Q: What does PBEsol (partly with r2SCAN force constants) + T-matrix and Boltzmann transport give for substitutional Cl on the C site in 4H-SiC (4H structure, h site of the C sublattice, defect charge -1, 1 × 10^20 defects per cm³, scattering by free carriers omitted, mean over directions) (remark: the same calculation in r2SCAN missed its lab check on dopants that give free carriers; the defect's scattering is probably a little low; from a small supercell, whose images affect the defect strongly)?
A: The κ_lat(200 K) is 336 W/m·K, the κ_lat(400 K) is 134 W/m·K and the κ_lat(600 K) is 89.9 W/m·K.